* orthorhombic lanthanum yttriate, (100) facet, 12.1 Å film: r2SCAN meta-GGA ionization energy 5.4 eV
* Ag4HgGe2S7 (Cc): OFR2 (remark: doubtful: it includes the strain energy of another functional's geometry) formation energy -0.3 eV/atom
* CuGeTi (P63mc), V_Cu^{×}, 36-atom cell: r2SCAN+SOC density of states within about 0.4 eV of the Fermi level 0.460 states/eV per atom
* CaMg3 (P63/mmc): PBEsol+D3(BJ) (remark: doubtful: it includes the strain energy of another functional's geometry) formation energy 0.0 eV/atom
* O8SrV3 (C2/m), (100) facet, 4.3 Å film: HSE06 hybrid DFT (remark: doubtful: differences from other cells or methods may come from unequal k-meshes, smearings or other settings) ionization energy 7.1 eV
* In2GaBP4 (Pm), neutral P vacancy (site 4 of 4), 32-atom cell, from the pure elements: HSE06 hybrid DFT (remark: doubtful: it includes the strain energy of another functional's geometry) formation energy 1.8 eV
* AlNiO4Sc (Imma), V_Al^{×}, 28-atom cell, from the pure elements: DFT (PBEsol) (remark: not the ground state) formation energy 8.1 eV
* GeSc5Te5 (C2/m), (100) facet, 18.1 Å film: r2SCAN+SOC density of states within about 0.2 eV of the Fermi level 0.397 states/eV per atom
* Ga2N4SnZn (Pmm2), V_Ga^{×}, 32-atom cell, from the pure elements: r2SCAN meta-GGA formation energy 6.6 eV
* iron(III) oxybromide (P2/c), V_O^{×}, 24-atom cell, from the pure elements: rVV10 formation energy 2.8 eV
* SnGeSi4N8 (I-4), neutral Si interstitial, 56-atom cell, from the pure elements: r2SCAN-L (remark: doubtful: it includes the strain energy of another functional's geometry) formation energy 5.9 eV
* Ga2InSb3 (Cmc21), (110) facet, 4.3 Å film: r2SCAN meta-GGA ionization energy 5.3 eV
* MgCu2-type lanthanum dialuminide, V_La^{×}, 24-atom cell: DFT (PBEsol) density of states within about 0.4 eV of the Fermi level 0.566 states/eV per atom
* beryllia (P63/m), V_O^{×}, 36-atom cell: r2SCAN meta-GGA mean outward shift of the defect site's first shell of neighbours -0.050 Å, largest shift of a host atom 0.107 Å
* infinite-layer LaNiO2, Sc_Ni, 1 in 8: DFT (PBEsol) (remark: doubtful) density of states within about 0.4 eV of the Fermi level 0.197 states/eV per atom, spin polarisation near the Fermi level -7.50 %, net spin moment of the cell 1.5 μB, largest spin moment on one atom 0.718 μB
* Ti3Cu2O (P4132), Mn substituting for Cu, 1 in 8: DFT-LDA density of states within about 0.4 eV of the Fermi level 0.972 states/eV per atom, spin polarisation near the Fermi level 0.03 %, net spin moment of the cell 1.294 μB, largest spin moment on one atom 2.109 μB
* Ga6HfMo (P4/mmm), Hf_Ga^{×} (next to 8 Ga and 4 Hf), 32-atom cell: r2SCAN meta-GGA density of states within about 0.4 eV of the Fermi level 0.380 states/eV per atom
* BiCa2O6Sc (P21/c): r2SCAN meta-GGA calculated band gap 2.7 eV
* Ta2W2SSe7 (P3m1), neutral W vacancy (next to 6 Se), 48-atom cell: r2SCAN+D3(BJ) density of states within about 0.4 eV of the Fermi level 0.472 states/eV per atom
* AuBa2P, (110) thin film, about 8 Å thick (on the ordered crystal's own axes), with As for the outermost P: PBEsol+D3 calculated band gap 0.2 eV
* CuNi3 (C2/m): DFT (PBEsol) net magnetic moment 0.4 μB/atom
* zircon-type lutetium vanadate, La_Lu, 1 in 6: DFT (PBEsol) lattice constant a 7.082 Å, lattice constant c 6.225 Å, mean distance from the doped site to its 8 nearest neighbours 2.427 Å, change in volume per atom 2.981 %
* BrCClN2Sr2 (Cm): vdW-DF-C09 (remark: doubtful: it includes the strain energy of another functional's geometry) formation energy -1.9 eV/atom
* CsAgBr2, (100) film, about 10 Å thick, with Li for the outermost Ag: HSE06 hybrid DFT electron affinity 2.1 eV